First-principles data

BiNiLaBaO₆ (space group Cm), germanium at the bismuth position (Ge_Bi), 1 in 4 by r²SCAN+rVV10 → net spin magnetic moment per cell 7 Bohr magnetons, maximum local spin moment 1.552 Bohr magnetons
GeCu₂O₄ (space group C2/c), sulfur at the oxygen position (S_O), 1 in 16 by rev-vdW-DF2 (remark: doubtful) → net spin magnetic moment per cell 0.111 Bohr magnetons, maximum local spin moment 0.536 Bohr magnetons